Formula & Space group & Functional & B$_0$ [GPa] \\
\hline
Al5AsP4 & Cmc21 & r2SCAN+rVV10 & 89 \\